Calculated properties

Compound & Symmetry & Case & experimental value & Theory & Remark & Result \\
\hline
PbCd2Sn2Te5 & Cm & - & - & PBEsol & doubtful: the cell and its end members may not have kept one structure & mixing energy relative to PbSn$_4$Te$_5$ and PbCd$_4$Te$_5$ in the I4/m structure 2.685 meV/atom \\
monoclinic TiGeO$_4$ & C2/m & (100) surface plane, 4.7 Å film & - & r2SCAN+D3(BJ) & - & ionization potential 6.49 eV \\
tetragonal NbTi$_2$Ge$_2$ & P4/mbm & neutral Ti vacancy (VTi), 40-atom cell, from the pure elements & - & GAM & doubtful: it includes the strain energy of another functional's geometry & formation energy E$_f$ 4.12 eV \\
orthorhombic Zn$_2$MoTi$_2$Zr & Cmmm & - & - & r2SCAN & - & average distance from Zr to its 14 nearest neighbors 2.976 Å \\
tetragonal AlTa & I4$_1$/amd & (110) surface plane, 11.1 Å film & - & r2SCAN+SOC & - & WF 4.11 eV \\
trigonal Cr$_2$MnO$_8$ & P$\bar{3}$ & sheet, 2 layers & - & HSE06 & - & ionization potential 9.83 eV \\
half-Heusler TiRhSb & F-43m & (110) surface, 8.6 Å film & - & LDA & doubtful: it includes the strain energy of another functional's geometry & surface formation energy 1.88 J/m^2 \\
cubic MoWTa$_2$ & Fm$\bar{3}$m & Mn dopant on a Mo site (MnMo), 1 in 8 & - & r2SCAN & - & cell length a 6.424 Å; average of the 8 shortest interatomic distances from the doping site 2.748 Å; volumetric strain based on volume per atom -0.836 % \\
Mg4Cu5Zn & P4/mmm & neutral Mg vacancy (8-fold site), 40-atom cell, from the pure elements & - & PET-OMAD-S (machine-learned potential) & - & formation energy E$_f$ 1.49 eV \\
tetragonal Cd$_2$GeSiP$_4$ & I$\bar{4}$ & Sn dopant on a P site (SnP), 1 in 20 & - & DSH & doubtful: the k-mesh, or the interpolation on it, may be too coarse & computed widest gap in the density of states around E$_F$ 0.729 eV; computed highest occupied to lowest unoccupied eigenvalue gap 0.729 eV \\
ZrCoZn4 & Pmma & - & - & MS-PBEl & - & density of electronic states g(E) within roughly 0.4 eV on either side of the Fermi level 0.480 states/eV per atom \\
monoclinic Ge$_5$Si$_9$C$_2$ & Pm & - & - & r2SCAN & - & cell length a 6.432 Å; b lattice parameter 3.719 Å; unit-cell edge length c 12.31 Å \\
NbPtCu4 & F-43m & neutral Pt vacancy, 24-atom cell, from the pure elements & - & PET-OMAD-S (machine-learned potential) & - & formation energy E$_f$ 3.69 eV \\
rhombohedral NiPd$_3$Co$_3$ & R3m & - & - & PBEsol & - & ΔH$_f$ 0.09 eV/atom \\
GeS & - & neutral Ge vacancy in a sheet, 32-atom cell & - & HSE06 & - & computed widest gap in the density of states around E$_F$ 1.824 eV; computed highest occupied to lowest unoccupied eigenvalue gap 1.824 eV \\
cubic GaFeMnMo & F$\bar{4}$3m & - & - & r2SCAN & - & c$_{44}$ 140.3 GPa; ν$_H$ 0.283; longitudinal sound velocity v$_l$ (polycrystalline) 6.761 km s⁻¹; shear sound speed (polycrystalline) 3.721 km s⁻¹; Debye temperature from elastic wave velocities 534.9 K \\
Heusler AlCu$_2$Ti & - & Nb dopant on a Cu site (NbCu), 1 in 16 & - & vdW-DF3-opt1 & doubtful: it includes the strain energy of another functional's geometry & energy of substitution 1.28 eV \\
tetragonal NiLaGeN & P4/nmm & - & - & MACE-MPA-0 (machine-learned potential) & - & V/N 16.3 Å³ per atom \\
trigonal Cu$_2$SrGeS$_4$ & P3$_2$21 & - & Cu2SrGeS4 (trigonal): band gap 2.8 eV & HSE06 & - & computed widest gap in the density of states around E$_F$ 2.424 eV; computed highest occupied to lowest unoccupied eigenvalue gap 2.424 eV \\
Rh2B & Pnma & (010) surface, 3.8 Å film & - & WC & - & WF 4.86 eV \\
LiOH & Ama2 & - & - & revM06 & - & computed band-gap energy 8.37 eV \\
rhombohedral DyNaSe$_2$ & R$\bar{3}$m & (11$\bar{2}$0) surface plane, 4.1 Å film & - & HSE06 & doubtful: this k-mesh is coarse for a metal & ionization potential 5.98 eV \\
trigonal InAg$_4$Au & P3m1 & (11$\bar{2}$0) surface plane, 5.9 Å film & - & r2SCAN & - & surface formation energy 0.79 J/m^2 \\
orthorhombic MoW$_2$NbS$_8$ & Pmm2 & neutral S vacancy (VS) (site 3 of 4), 24-atom cell & - & r2SCAN+D3(BJ) & - & mean outward NN displacement Δr around the defect -0.060 Å; displacement d$_{max}$ of the most displaced host atom 0.080 Å \\
cubic Rh$_4$LaMg & F$\bar{4}$3m & neutral Mg on the La site (MgLa), 24-atom cell & - & r2SCAN & - & density of electronic states g(E) within roughly 0.4 eV on either side of the Fermi level 0.803 states/eV per atom \\
KAuCl2 & C2/m & (100) surface, 12.2 Å film & - & HSE06 & - & electron affinity (EA) 2.19 eV \\
cubic W$_2$Nb & Fd$\bar{3}$m & - & - & r2SCAN & - & cell length a 7.485 Å \\
orthorhombic Al$_5$Co$_6$Nb & Cmmm & - & - & SevenNet-l3i5 (machine-learned potential) & - & V/N 12.2 Å³ per atom \\
monoclinic Fe$_2$PtRe & C2/m & - & - & MS-PBEl & not the ground state & net spin moment 0.77 μ_B/atom \\
PdNiIn3 & P-3m1 & (10-10) surface, 7.7 Å film & - & HSEsol & - & WF 4.40 eV \\
tetragonal Mn$_2$SrC$_2$ & I4/mmm & - & - & r2SCAN & - & net spin moment 0.83 μ_B/atom \\
In4Al2P3As3 & Pmm2 & Sn substituting for P (site 2 of 3), 1 in 6 & - & r2SCAN+D3(BJ)+SOC & - & energy of substitution 2.20 eV \\